regular Si-O bond near the interface of SiO$_{2}$-covered polar GaN faces, 1.3 Å into the amorphous SiO2 from interface 1, the Ga face, (0001), of GaN against SiO2, total charge 0, reaction: among the atoms of Si-O + HCl, a step that breaks O-H and forms O-H by HISS (remark: one path at one site in one model; a more direct path may be much lower; not checked against measurements) => forward barrier 1.11 eV, reverse barrier 1.37 eV